DFT results

- TaAu$_6$Sb [No. 123], lattice fixed to that of TaPd$_6$Sb: PBEsol mean nearest-neighbor separation 2.762 Å, average Au-site bond length (12 nearest neighbors) 2.797 Å
- ordered NiGe$_{0.5}$Si$_{0.5}$ [No. 129]: HSE06 (remark: doubtful) DOS within ~0.2 eV of E$_F$ 0.218 states/eV per atom
- MgTi$_2$O$_4$ spinel [No. 227], -1.2% [111] uniaxial strain: PBEsol atomic volume 10.7 Å^3/atom
- Ba$_3$In$_2$Bi$_4$ [No. 12]: r2SCAN E$_{form}$ -0.82 eV/atom
- HfMn2Zn3 [P4/mmm]: r2SCAN (remark: not the ground state) C13 89.32 GPa, C33 98.43 GPa, C44 94.69 GPa, largest single-site spin moment (m$_{max}$) 3.893 μB, Poisson's ratio from the Hill-averaged bulk and shear moduli 0.312
- LiHoO$_2$ [No. 166]: SevenNet-0 (machine-learned potential) E$_{form}$ -2.90 eV/atom
- GdCdAsO [No. 129], lattice fixed to that of GdZnAsO: PBEsol largest single-site spin moment (m$_{max}$) 6.759 μB
- Mo$_3$Co$_3$Cu [No. 160]: r2SCAN DOS within ~0.2 eV of E$_F$ 0.801 states/eV per atom, spin polarization near the Fermi level -24.23 %, largest single-site spin moment (m$_{max}$) 1.722 μB